DFT results

## Hg3S2Se (Cm, no. 8), neutral selenium-site vacancy, 36-atom cell
PBE0 results
calculated largest eigenvalue gap in the neighborhood of the Fermi level: 1.869 eV
calculated E_LUMO − E_HOMO: 1.869 eV

## InP, (1 1 0) facet, 18.7 Å film
mBEEF results
calculated Eg^dir: 1.431 eV
measured: bulk InP (F-43m): band gap = 1.41 eV (direct)

## Ag2CuAl2 (R-3m, no. 166), (10-11) facet, 7.4 Å film
HSE results
remark: doubtful: it includes the strain energy of another functional's geometry
surface energy per unit area: 1.0 J/m²

## MgZn7O8 (C2, no. 5), neutral zinc-site vacancy (site 1 of 4), 32-atom cell
EV93 results
remark: doubtful: the moment doesn't fit the electron count, so bands are partly filled on this k-mesh
M_tot per cell: 1.819 Bohr magnetons
largest on-site spin moment: 0.256 Bohr magnetons